Simulation summary

* Li₂BaMg₂Ge₂ (space group R3̄m, #166): GGA-PBE magnetic moment 0.00 μB per atom
* Co₂Rh₄GaAl (space group R3̄m, #166): r²SCAN magnetic moment 0.74 μB per atom
* CuPN₂ (space group I4̄2d, #122): GGA-PBE magnetic moment 0.00 μB per atom
* AgAu₄I₅ (space group P4̄2₁m, #113): r2SCAN+rVV10 magnetic moment 0.00 μB per atom
* EuIrC2 (space group Amm2): r²SCAN (remark: the magnetic order is undecided) magnetic moment 0.00 μB per atom
* L12 NbRu₃: GGA-PBE magnetic moment 0.00 μB per atom
* RaCeF₆ (space group R3̄m, #166): r²SCAN magnetic moment 0.00 μB per atom
* Heusler Mn₂VAl: GGA-PBE magnetic moment 0.50 μB per atom; vs experiment: saturation moment per atom = 0.455 μB (L2_1)